Computed values

Within PBEsol+DMFT, a W atom occupying a Mo lattice site (W_Mo) in Mg₂Mo₃O₈ (P6₃mc, No. 186) (1 in 6) (remark: doubtful: a label or description may not fit the structure that was computed) is found to have a largest local d moment surviving at long times in the paramagnet of 0.027 Bohr magnetons and a highest instantaneous on-site magnetic moment of the d electrons of 1.579 Bohr magnetons.

Within r²SCAN+D3(BJ), a P atom occupying a Te lattice site (P_Te) in β-GaTe (1 in 16) is found to have a length of lattice vector a of 4.057 angstrom, a lattice parameter c of 16.61 angstrom, a mean distance between the dopant and its 3 nearest neighbours of 2.352 angstrom and a lattice volume change on a per-atom basis of -2.891 %.

A La atom occupying a Sr lattice site (La_Sr) in ordered SrPt₂Ga₀.₅Al₁.₅ (C222, No. 21) (1 in 6) was studied in r2SCAN, where its substitutional energy equals -0.6 eV.

the Ca₂O₄Sn(100) surface (Pbam, No. 55) (14.3 Å film) was studied in HSE06, where its electron affinity equals 3.5 eV.